DFT results

## an O vacancy with added 2 H near the interface of amorphous Hf0.5Zr0.5O2 on amorphous SiO2, 1.2 Å into the amorphous Hf0.5Zr0.5O2 from interface 1
HSE06 results
remark: one site in one model; the passivant doesn't stay bonded at the defect; its depth differs with its charge
net spin moment (charge state +4): 0.00 μB

## elementary step BH3(ad) → BH2(ad) + H(ad) on acac-modified Mo(110) (ligand density 2.3 nm⁻²), 1.75 nm² cell, acac: acetylacetonate
rev-vdW-DF2 results
remark: not checked against measurements; the layer rearranges into a higher form than its reference, and a lower one may exist; the layer has a lower arrangement that the search missed
reaction energy (each species adsorbed separately): 0.00 eV

## beta-Si3N4, Ge_Si-O_N pair, in its lowest form at each charge
DD-r2SCAN results
remark: not checked against measurements
lowest principal value of the elastic dipole (positive if it expands the crystal) (charge -1, Fermi level at the valence band top): 0.6 eV
middle principal value of the elastic dipole (positive if it expands the crystal) (charge -1, Fermi level at the valence band top): 2.0 eV
highest principal value of the elastic dipole (positive if it expands the crystal) (charge -1, Fermi level at the valence band top): 16.8 eV

## P21/c ZrO2 with 3.12% of the cations replaced by Sr and 6.25% by Nb, stress-free, one quasi-random Zr29Nb2SrO64 cell
HSE06 on r2SCAN+rVV10 geometries results
remark: not checked against measurements
highest filled level relative to the polar Pca21 phase's (aligned at the anions): -0.03 eV
lowest empty level relative to the polar Pca21 phase's (aligned at the anions): -0.02 eV

## the gas-phase ligand exchange WOF4 + In(CH3)3 → WO(CH3)F3 + In(CH3)2F
PW6B95-D3(BJ)//ωB97X-D3(BJ) results
remark: not checked against measurements
reaction enthalpy at 298 K: 12.9 kJ/mol

## a-In-Zn-O (cation ratio In:Zn = 2:1), O atom (bonded to 3 In; 2.77 Å from the defect) at an O vacancy (charge +2; the missing O was bonded to 3 In and 1 Zn; nearest metals In at 2.3 Å, In at 2.3 Å, In at 2.6 Å, Zn at 2.7 Å and In at 3.3 Å)
HSE06 on r2SCAN geometries results
remark: such values missed their lab check; a learned potential made the glass; includes a lasting rearrangement of the glass
quadrupole coupling C_Q of ¹⁷O: 6.11 MHz

## CaF2 in Fm-3m, cubic, Pd_i
r2SCAN with HSE06 band edges results
remark: a lower state may be missing; less sure for a partly filled d or f shell; the host's gap may be too narrow
transition level above valence band (+1/0): 5.13 eV
transition level below conduction band (+1/0): 4.31 eV
transition level above valence band (0/-2): 7.70 eV
transition level below conduction band (0/-2): 1.74 eV

## wurtzite GaN with Ca on 33.3% of the cation sites and Nb on 16.7% of the cation sites, stress-free, one quasi-random Ga24Ca16Nb8N48 cell, uniform polarization reversal through the layered hexagonal structure
PBEsol results
remark: the same calculation in r2SCAN+rVV10 missed its lab check; real films switch at far lower fields
intrinsic coercive field from the path's steepest slope (forward): 13.0 MV/cm
intrinsic coercive field from the path's steepest slope (backward): 14.4 MV/cm

## SiO2/Si(001) (model 3), added N atom (bonded to 1 H at 1.01 Å and 2 Si at 1.68 to 1.71 Å; 1.1 Å into the Si from the interface) at a regular Si-Si bond with added NH (charge 0; 1.2 Å into the Si from the interface) in a stack
HSE06 ΔSCF results
remark: atoms' shifts narrowly missed their lab check; one small model of the interface
core-level N 1s binding energy (from the valence band maximum of Si, calibrated to one measured line): 396.96 eV

## MgO in Fm-3m, Li on Mg's site, charge +1, spin 1, about Cs symmetry, nucleus: Mg with 6 O at 2.01 to 2.23 Å, 2.23 Å from the atom with the most spin, mean of 2 alike
r2SCAN on HSE06 geometries results
remark: HSE06, which gave the structure, may spread the hole too far
quadrupole coupling eQVzz/h of ²⁵Mg: 2.92 MHz
net spin on the atom (in its Voronoi cell): 0.002 electrons

## Mn_2/θ-TaN(0001) with 1 ML NH occupying the next N sites, lowest form found, unreacted with the surface
r2SCAN+rVV10 results
remark: this method missed its lab check; rests on an intact structure that is metastable against reacting with the surface; the program warned about an electronic state; the slab's magnetism may be an artefact; an idealized termination
binding energy per atom against isolated adatoms (positive if bound): -0.30 eV
energy to detach one atom as an isolated adatom: -0.60 eV
binding energy per atom against free atoms (positive if bound): 2.33 eV

## conversion of HF and Sn(OH)3(OSnF3) to SnF4 and Sn(OH)4 in an aqueous medium, undissociated molecules at 1 mol/L in pure water, no explicit solvent
ωB97M-V/C-PCM//B3LYP-D4 results
remark: checked against only a few measurements
Gibbs energy of reaction at 25 °C: -2.0 kJ/mol

## beta-Ga2O3, Ir_Ga, in its lowest form at each charge
DD-r2SCAN results
remark: the supercell may bias an open shell's anisotropy; not checked against measurements
lowest principal value of the elastic dipole (positive if it expands the crystal) (charge +2, Fermi level at the valence band top): 1.6 eV
middle principal value of the elastic dipole (positive if it expands the crystal) (charge +2, Fermi level at the valence band top): 5.5 eV
highest principal value of the elastic dipole (positive if it expands the crystal) (charge +2, Fermi level at the valence band top): 6.0 eV

## amorphous indium gallium zinc oxide with an atomic ratio of In:Ga:Zn = 1:1:2, O atom (bonded to 2 Ga and 1 Zn; 3.16 Å from the defect) at an O vacancy with one H 3.7 Å away (charge -1; as H on metal; the missing O was bonded to 2 Ga and 1 Zn; the metals nearest to the vacant site are Zn at 1.4 Å, In at 1.9 Å, Zn at 2.3 Å, Ga at 3.0 Å and Zn at 3.3 Å)
r²SCAN results
remark: such values missed their lab check; a learned potential made the glass; metals trap two of the electrons, and in HSE06 such forms are almost never as stable as charge +1
quadrupole coupling C_Q of ¹⁷O: 5.33 MHz
field-gradient asymmetry η: 0.43

## cubic Y2O3 in Ia-3, cubic, Cu_Y, charge +1, spin 1/2, on the Y site with 6 O at a mean 2.28 Å, about C1 symmetry, nucleus: Y with 6 O at 2.20 to 2.29 Å, 2.27 Å from the atom with the most spin
HSE06 results
net spin on the atom (in its Voronoi cell): -0.011 electrons
net s spin on the atom (in its PAW sphere): -0.002 electrons
net p spin on the atom (in its PAW sphere): -0.007 electrons
net d spin on the atom (in its PAW sphere): -0.013 electrons

## short-circuited Ru(0001)/HfO2(111)/Ru(0001) capacitor with a polar Pca2_1 film, 6 cation planes thick, hcp Ru strained to fit the film, abrupt single-domain model, polarization counted from cubic fluorite, with 1/2 H added for each outermost cation at its top interface, polarized toward the top interface
r2SCAN+rVV10 results
remark: the same calculation in HSE06 missed its lab check
electron barrier (interface that the polarization points away from): 2.11 eV
electron barrier (interface that the polarization points toward): 2.22 eV
hole barrier (interface that the polarization points away from): 2.86 eV
hole barrier (interface that the polarization points toward): 2.75 eV

## amorphous indium gallium zinc oxide with an atomic ratio of In:Ga:Zn = 1:4:1, O atom (of those within 4 Å) whose 1s level changes most at interstitial H (charge -1)
HSE06 ΔSCF on r2SCAN geometries results
remark: not checked against measurements; a learned potential made the glass; some sites include a lasting rearrangement of the glass; most sites probably have a lower form
scatter (1σ) of the core-level O 1s binding-energy shift (over 32 sites): 0.41 eV

## amorphous indium gallium zinc oxide with an atomic ratio of In:Ga:Zn = 1:3:6, Zn atom (bonded to 4 O at 1.93 to 2.04 Å), defect-free, quenched sample 6
r2SCAN with semicore states results
remark: such values missed their lab check; a learned potential made the glass
quadrupole coupling C_Q of ⁶⁷Zn: 17.7 MHz

## V_O near the nitrided SiO2/polar-face 4H-SiC interface, 5.6 Å into the amorphous SiO2 from interface 1, the Si face, (0001), of 4H-SiC against nitrided SiO2, total charge 0, reaction: Si-Si + H2O → Si-OH + H-Si
r²SCAN results
remark: one path at one site in one model; may include a change elsewhere in the stack; not checked against measurements
forward barrier: 1.10 eV
reverse barrier: 3.45 eV
reaction energy (final less initial state): -2.34 eV

## gaseous SeMe(NEt2)⁻, doublet, in loosely held pieces, anion of: (diethylamido)(methyl)selenium
ωB97X-D3(BJ) results
shortest Se-C distance: 1.964 Å
Se-N distance: 4.242 Å

## α-cristobalite SiO2(101) with 4.9 single silanols per nm², band of the antisymmetric Ti-O stretch of O bonded to C and Ti (mixed with the O-C stretch of CH3 bonded to O; one mode per cell) at the reacting site after the step Hf-O-H* + Ti(OMe)4 → Hf-O-Ti(OMe)3* + MeOH (earlier: HfCl4 binds at O-H and loses Cl as HCl, then H2O replaces the grafted group's Cl with OH, releasing HCl (three times)), 1.6 nm² cell
rev-vdW-DF2 results
remark: the product may have lower forms
mean length of the stretching bonds: 1.791 Å

## an S vacancy with added 2 H near the interface of amorphous Al2O3 on monolayer MoS2, 1.5 Å into the monolayer MoS2 from interface 1
HISS results
remark: one site in one model; one charge is only metastable; the same calculation in HSE06 missed its lab check
transition level above valence band of monolayer MoS2 (0/-1): 2.34 eV

## amorphous In-Ga oxide (In:Ga = 2:1), O atom (neighbours Ga at 1.85 Å (which has 5 O), Ga at 2.05 Å (5 O), In at 2.18 Å (6 O), In at 2.29 Å (7 O)), defect-free, quenched sample 4
r2SCAN ΔSCF results
remark: not checked against measurements; a learned potential made the glass
core-level O 1s binding-energy shift (relative to its element's mean in the defect-free film): 0.35 eV

## (Mg, Zr) co-doped layered hexagonal AlN with 16.7% Mg and 16.7% Zr on the cation sites, layers held flat, clamped to the wurtzite phase's (0001) plane at -2% biaxial strain, one quasi-random Al32Mg8Zr8N48 cell
HSE06 on r2SCAN+rVV10 geometries results
remark: not checked against measurements
energy relative to the wurtzite film: 387.2 meV per formula unit